{"compound": "BaCu8P4", "space_group": "I4/m", "system": "substrate: Fe(001)", "method": "DFT (r2SCAN)", "misfit strain for the best simple lattice match to Fe(001) [%]": 15.2, "MCIA on the iron (001) substrate for mismatch up to 2% [Å²]": 107}